First-principles data

We ran r²SCAN on trigonal Ce2 N2 Se1 in P$\bar{3}$m1, no. 164 (-3% equibiaxial strain in (0001)) and found that its cell volume per atom is 18.0 Å³ per atom.

When NaBr in P42/mnm is calculated with sX-LDA, the calculated min. direct gap is 4.784 eV. When NaBr (NaCl structure, Fm-3m) is measured, the band gap is 7.5 eV.

When tetragonal Ag2 Al1 Pd2 in I4/mmm, no. 139 (shear strain of +1.5% between the [100] and [001] directions) is calculated with PBEsol (remark: without LO-TO splitting), the highest phonon wavenumber at q = 0 (without LO–TO splitting) is 337 cm^-1.

We ran PBEsol on tetragonal C4 Ge1 Pb2 Si3 in I$\bar{4}$m2, no. 119 (in the unit cell of Sn$_2$Si$_3$C$_4$Ge) and found that its lowest optical phonon frequency at Γ (imaginary shown as negative) is 63.10 cm^-1.